First-principles data

Cd4AtCl7 (space group P1, no. 1)
functional: WC
remark: doubtful: it includes the strain energy of another functional's geometry
E_mix (ref. CdAt2 and CdCl2, both I-42d): 0.503 meV/atom